{"compound": "PbHgSSe", "space_group": "P3m1", "method": "r²SCAN", "unit cell dimension a [Å]": 4.290, "c-axis length [Å]": 7.176}